reaction RhCp(CO)2* → Rh(CO)2* + (Cp)* on Rh(211) precovered with 1.7 (Cp) per nm², 1.78 nm² cell
functional: RPBE//rev-vdW-DF2
remark: the layer rearranges into a higher form than its reference, and a lower one may exist; an adsorbate's ring lies on the surface, and has nearly left its metal; the search may have missed a lower arrangement of the layer
activation barrier from the adsorbed reactant: 0.37 eV

reaction Ru(Me-amd)2(CO)2* → Ru(Me-amd)(CO)2* + Me-amd* on Ru(0001) precovered with 12.6 Si per nm², 1.59 nm² cell, Me-amd: N,N'-dimethylacetamidinate
functional: optB88-vdW//rev-vdW-DF2
remark: the same calculation in rev-vdW-DF2 missed its lab check on clean surfaces' barriers; the surface itself rearranges; an adsorbed state may be short-lived; the layer has a lower arrangement that the search missed; the search may have missed a lower arrangement of the layer; the path may rise further; only an estimate, as no saddle converged
activation barrier from the adsorbed reactant: 0.01 eV